First-principles data

Task: estimate the DFT-PBE result for simple cubic Sn (remark: doubtful).
Answer: average DOS within approximately ±0.2 eV of the Fermi level 0.602 states/eV per atom

Q: What does DFT (LDA) give for the manganese vanadium oxide MnVO4 in Cmmm, No. 65 (+2% biaxial strain in the (001) plane)?
A: The calculated bandgap is 0.00 eV.

Q: What does DFT-PBE give for the potassium iron cobalt selenide K2FeCoSe4 in C2, No. 5 (-1.2% biaxial strain in the (001) plane)?
A: The length of lattice vector a is 7.205 Å, the cell length b is 11.62 Å, the length of lattice vector c is 5.565 Å, the mass density is 3.925 g/cm^3, the mean NN distance is 2.603 Å and the minimum distance from Se to its nearest neighbors is 2.322 Å.

Task: estimate the rigid-ion Morse (force field) result for GeSi3O8 in C2, No. 5 (at 8 GPa).
Answer: frequency of the lowest Γ-point optical mode (negative values denote imaginary frequencies) 98.54 cm⁻¹

Task: estimate the PBE0 result for Mg2TiSiO6 in R3, No. 146 (+3% uniaxial strain along [0001], other dimensions held).
Answer: calculated lowest direct band-gap energy E_dir 5.889 eV

Q: What does PET-OMat-S (machine-learned potential) give for CuPt-ordered Ga2PAs in R3m, No. 160 (+1.5% biaxial strain in the (11-20) plane)?
A: The volume per atom is 22.8 Å³ per atom.

Q: What does RPBE give for the lanthanum lutetium oxide LaLuO3 in P3m1, No. 156 (remark: doubtful)?
A: The harmonic average of the effective mass of holes over crystal directions is 1.166 m_0.

Q: What does DFT-PBEsol give for the tantalum nitride TaN in P63/mmc, No. 194?
A: The frequency of the lowest Γ-point optical mode (negative values denote imaginary frequencies) is 148.5 cm⁻¹.

Q: What does DFT-PBE give for Cd4Se2STe in Pmm2, No. 25 (+3% uniaxial strain along [100])?
A: The strain-induced change in total energy is 3.283 meV per atom and the applied uniaxial stress (σ > 0 for tension) is 1.234 GPa.

Task: estimate the LAK result for PbSi5C2Ge4 in Pm, No. 6.
Answer: average DOS within approximately ±0.4 eV of the Fermi level 0.197 states/eV per atom

Q: What does DFT-PBEsol give for the barium strontium zirconium oxide BaSrZr2O6 in Pmm2, No. 25?
A: The frequency of the lowest Γ-point optical mode (negative values denote imaginary frequencies) is 49.42 cm⁻¹.

Task: estimate the vdW-DF-cx result for the niobium tungsten sulfide NbWS4 in P-6m2, No. 187 (remark: doubtful: it includes the strain energy of another functional's geometry).
Answer: ΔEf -1.27 eV per atom

Task: estimate the DFT-PBEsol result for the niobium sulfide Nb2S5 in I4/mmm, No. 139 (at 2 GPa).
Answer: length of lattice vector a 6.418 Å, length of lattice vector c 10.99 Å, mass density 2.538 g/cm^3, mean NN distance 2.288 Å, minimum distance from S to its nearest neighbors 2.238 Å and maximum distance from S to its first-shell neighbors 2.326 Å

Task: estimate the rSCAN result for the gallium aluminum nitride Ga2AlN3 in Imm2, No. 44.
Answer: me* 0.23 m_0

Q: What does PBE+U give for the nickel zinc tin oxide NiZnSnO4 in Imma, No. 74?
A: The maximum spin magnetic moment on a single atom is 1.780 μB.

Q: What does PET-MAD-S 1.6 (machine-learned potential) give for the Mn-Co compound MnCo in P-6m2, No. 187 (-1.5% uniaxial strain along [0001])?
A: The volume per atom is 10.1 Å³ per atom.